Calculated properties

| compound | symmetry | case | method | remark | result | expt. |
|---|---|---|---|---|---|---|
| hexagonal niobium nitride (10-10) on top of rhombohedral neodymium aluminate (11-20) | - | - | r2SCAN+rVV10 with HSE06 band edges | this method failed a lab check: a barrier's change between two metals on one substrate; 4f levels left out | E_c − E_F at the interface 2.68 eV; E_F − E_v at the interface 3.00 eV | - |
| film of rock-salt lithium fluoride (100) on cubic scandium fluoride (110), lattice match 2 | - | - | r2SCAN+rVV10 | - | interface separation energy 0.436 J/m^2; shortest nearest-neighbor distance across the interface 1.82 Å; interface dipole potential -3.98 eV | - |
| tungsten/Ga2AsSb (001) metal-semiconductor junction | - | - | r2SCAN with HSE06 band edges | this method failed a lab check: a barrier's change between two contacts on one III–V crystal; this method failed a lab check: a barrier's change between two nitrides or other such compounds on Si or Ge | E_c − E_F at the interface 0.170 eV; E_F − E_v at the interface 0.242 eV | - |
| CdO | Fm-3m | (100) slab | DFT (PBEsol) | - | surface energy per unit area 0.7 J/m^2 | CdO (Fm-3m): mean surface energy 0.5 J/m² (rough surface enthalpy from heat of dissolution of powder, heat of solution calorimetry) |
| cubic zinc sulfide (110)/trigonal silicon nitride (10-10) junction | - | - | r2SCAN+rVV10 with HSE06 band edges | - | band offset VBM(ZnS) − VBM(Si3N4) 0.572 eV; band offset CBM(ZnS) − CBM(Si3N4) -2.17 eV | - |
| Pm-3m SrTiO3(100) on Fm-3m BaO(100) | - | - | r2SCAN+rVV10 with HSE06 band edges | - | band offset VBM(SrTiO3) − VBM(BaO) -0.156 eV; band offset CBM(SrTiO3) − CBM(BaO) -0.0468 eV | - |
| hexagonal LaGa2 (0001) on top of cubic barium fluoride (111), lattice match 2 | - | - | r2SCAN+rVV10 with HSE06 band edges | this method failed a lab check: a barrier's change between two metals on one substrate | E_c − E_F at the interface 0.990 eV; E_F − E_v at the interface 7.84 eV | - |
| P6/mmm MgB2(10-11) on Fm-3m MgO(100), fit 2 | - | - | r2SCAN+rVV10 | - | shortest nearest-neighbor distance across the interface 1.67 Å; interface dipole potential 1.77 eV | - |